First-principles data

1. IrF$_{3}$ in No. 167, CB electrons: r2SCAN + SOC (remark: The undoped crystal's own electrons and holes change the coefficient by 10 μV/K or more up to 10¹⁸ per cm³ at 900 K, and the second set's often at heavier doping and lower temperature too. Those values hang on the gap, and on giving electrons and holes the same relaxation time. r2SCAN usually makes a gap too narrow. HSE06 gives these bands a gap of 3.11 eV) Seebeck coefficient S at T = 900 K and doping concentration 1e+18 cm⁻³ -885 uV/K, Seebeck coefficient S at T = 900 K and doping concentration 1e+19 cm⁻³ -696 uV/K, Seebeck coefficient S at T = 900 K and doping concentration 1e+20 cm⁻³ -498 uV/K, Seebeck coefficient S at T = 900 K and doping concentration 1e+21 cm⁻³ -299 uV/K
2. SrGe$_{2}$B$_{2}$O$_{8}$ in No. 62, at 300 K: r2SCAN meta-GGA third- to second-order force ratio F$_{3}$/F$_{2}$ in percent at classical thermal displacements 13, percentage contribution of four-phonon processes to the scattering of heat-carrying phonons 17, coherences' conductivity κ$_{C}$ as a percentage of total lattice thermal conductivity 16
3. BiAg$_{2}$LaS$_{4}$ in No. 10: HSE06 + SOC Seebeck coefficient α at 600 K without doping 146 uV/K, Seebeck coefficient α at 900 K without doping 137 uV/K
4. AgAlSeS in Cc: r2SCAN meta-GGA maximum thickness-shear electromechanical coupling coefficient k² 5.3 %, maximum effective transverse piezoelectric stress constant of a clamped thin film 0.36 C m⁻², max. energy harvesting FoM 1.8 GPa
5. Ca$_{3}$NF$_{3}$ in No. 221: r2SCAN meta-GGA F$_{vib}$(50 K) 47 meV atom⁻¹, F$_{vib}$(100 K) 45 meV atom⁻¹, F$_{vib}$(200 K) 34 meV atom⁻¹, F$_{vib}$(298 K) 14 meV atom⁻¹, F$_{vib}$(600 K) -89 meV atom⁻¹, F$_{vib}$(1000 K) -283 meV atom⁻¹
6. Zr$_{2}$Y$_{2}$N$_{3}$ in No. 12: r2SCAN meta-GGA highest phonon frequency ω$_{max}$ 529 cm-1, phonon band centre 292 cm-1, Debye temperature from the mean lattice vibrational frequency 560 K, largest gap in the phonon spectrum 97 cm-1, zero-point vibrational energy 54.3 meV atom⁻¹, specific heat c$_{v}$ at 298 K 0.362 kJ/(kg K)
7. PdMnBi$_{2}$O$_{6}$ in No. 146: HSE06 hybrid DFT electronic part of the relative permittivity (ε$_{el}$) 10.7, refractive index 3.27, optical birefringence 0.108, optical reflectivity at photon energies below E$_{g}$ 0.282, optical polarizability 23.5 Å³ per formula unit
8. La$_{2}$BaSe$_{4}$ in No. 62: r2SCAN+rVV10 rms vibrational amplitude of barium along a single axis at T = 298 K 0.103 Å, rms vibrational amplitude of lanthanum along a single axis at T = 298 K 0.095 Å, rms vibrational amplitude of selenium along a single axis at T = 298 K 0.101 Å
9. SnCoMnTi in No. 216: r2SCAN meta-GGA average on-site force constant of Ti 98 N/m, average on-site force constant of Mn 119 N/m, average on-site force constant of Co 67 N/m, average on-site force constant of Sn 169 N/m
10. GaIrTa in No. 189: r2SCAN meta-GGA superconducting gap Δ 0.20 meV, relative width of the superconducting gap distribution 110 %, λ$_{L}$ 76 nm, coherence length 280 nm, γ (with electron-phonon mass enhancement) 3.7 mJ/(K² mol of formula units), N_↑(E$_{F}$) + N_↓(E$_{F}$) 0.34 per eV per atom
11. CaMn2(P2O7)2 in P1: r2SCAN+U (remark: without LO-TO splitting) maximum zone-center phonon frequency (no LO-TO splitting) 1260 cm-1
12. AlPd$_{2}$ in No. 62, at 600 K: r2SCAN meta-GGA ω at 50% κ$_{ph}$ accumulation 60 cm-1, ω at 90% κ$_{ph}$ accumulation 140 cm-1
13. VSr$_{3}$N$_{3}$ in No. 63: r2SCAN meta-GGA highest phonon frequency ω$_{max}$ 789 cm-1, frequency of the uppermost LO branch as q → 0 788 cm-1, phonon band centre 273 cm-1, Debye temperature from the mean lattice vibrational frequency 523 K, largest gap in the phonon spectrum 230 cm-1, zero-point vibrational energy 50.7 meV atom⁻¹
14. Sc$_{3}$AsTe$_{3}$ in No. 176, at 300 K: r2SCAN+rVV10 (remark: metallic, and in good metals electrons carry most of the heat; the lattice part leaves out scattering by electrons, so may be too high) κ$_{ph}$ ∥ a 1.7 W m⁻¹ K⁻¹, phonon thermal conductivity along b 1.7 W m⁻¹ K⁻¹, c-axis phonon thermal conductivity k$_{ph}$ 4.7 W m⁻¹ K⁻¹
15. Ti$_{3}$Ba$_{4}$O$_{10}$ in No. 139, CB electrons: r2SCAN + SOC Seebeck coefficient S at T = 900 K and doping concentration 1e+18 cm⁻³ -648 uV/K, Seebeck coefficient S at T = 900 K and doping concentration 1e+19 cm⁻³ -450 uV/K, Seebeck coefficient S at T = 900 K and doping concentration 1e+20 cm⁻³ -254 uV/K, Seebeck coefficient S at T = 900 K and doping concentration 1e+21 cm⁻³ -96 uV/K
16. MoTe$_{2}$ in No. 187: r2SCAN and r2SCAN+rVV10 static k value 14.0; vs observed: MoTe2 (2H, P63/mmc): static permittivity 22.3 (in the basal plane, infrared reflectivity)
17. NdTiO3 in Pnma: r2SCAN+U rms vibrational amplitude of neodymium along a single axis at T = 298 K 0.071 Å, rms vibrational amplitude of titanium along a single axis at T = 298 K 0.061 Å, rms vibrational amplitude of oxygen along a single axis at T = 298 K 0.081 Å
18. TiTaC2 in P4/mmm: r2SCAN meta-GGA a-axis resistivity at room temperature 15 micro-ohm cm, ρ (I ∥ c) at room temperature 14 micro-ohm cm
19. CuSrSb in No. 194, CB electrons: r2SCAN + SOC (remark: The undoped crystal's own electrons and holes change the coefficient by 10 μV/K or more up to 10²⁰ per cm³ at 300 K, up to 10²⁰ at 600 K and up to 10²¹ at 900 K, and the second set's often at heavier doping and lower temperature too. Those values, of which some even have their sign reversed, hang on the overlap, and on giving electrons and holes the same relaxation time. r2SCAN can close a real gap. HSE06 gives these bands a gap of 0.23 eV) peak thermoelectric power factor per relaxation time at room temperature for a thermopower magnitude of 100 μV/K or more 25 ×10¹⁰ W/(m K² s)
20. post-aragonite BaCO$_{3}$: r2SCAN meta-GGA r.m.s. amplitude of vibration of barium parallel to the a axis at 298 K 0.119 Å, u$_{rms}$(Ba) along b at 298 K 0.089 Å, u$_{rms}$ of Ba along c at 298 K 0.095 Å, r.m.s. amplitude of vibration of carbon parallel to the a axis at 298 K 0.113 Å, u$_{rms}$(C) along b at 298 K 0.092 Å, u$_{rms}$ of C along c at 298 K 0.083 Å
21. α-WB in I41/amd, at 600 K: r2SCAN meta-GGA (remark: metallic, and in good metals electrons carry most of the heat; by r2SCAN, their part is 49 W/(m K) at 300 K; the lattice part leaves out scattering by electrons, so may be too high) κ$_{ph}$ ∥ a 13 W m⁻¹ K⁻¹, phonon thermal conductivity along b 13 W m⁻¹ K⁻¹, c-axis phonon thermal conductivity k$_{ph}$ 10 W m⁻¹ K⁻¹
22. U2(C2O4)F6·2H2O in C2/c: r2SCAN+U highest phonon frequency ω$_{max}$ 3592 cm-1, frequency of the uppermost LO branch as q → 0 3592 cm-1, phonon band centre 671 cm-1, Debye temperature from the mean lattice vibrational frequency 1288 K, largest gap in the phonon spectrum 1765 cm-1, zero-point vibrational energy 124.9 meV atom⁻¹
23. TmSO$_{5}$H in No. 14, at 300 K: r2SCAN meta-GGA lattice thermal conductivity along the a axis within a single 100 nm grain 1.6 W m⁻¹ K⁻¹, b-axis lattice thermal conductivity of a single 100 nm grain 1.3 W m⁻¹ K⁻¹, phonon thermal conductivity in the c direction inside one 100 nm grain 1.7 W m⁻¹ K⁻¹
24. CoBaN$_{3}$ in No. 12, at 300 K: r2SCAN meta-GGA ω at 50% κ$_{ph}$ accumulation 32 cm-1, ω at 90% κ$_{ph}$ accumulation 86 cm-1